DFT results

Calculations on Li on Al's site next to Ti on Al's site in wurtzite AlN (P63mc) (charge 0, spin 1/2, about Cs symmetry, nucleus: N with 4 Al at 1.89 to 1.91 Å, 2.88 Å from the atom with the most spin, mean of 2 alike) with PBEsol on HSE06 geometries yield an isotropic ¹⁴N hyperfine coupling a of 2.40 MHz, an axial ¹⁴N hyperfine coupling b (A∥ = a + 2b) of 2.59 MHz, a quadrupole coupling eQVzz/h of ¹⁴N of 0.23 MHz and a net spin on the atom (in its Voronoi cell) of 0.049 electrons.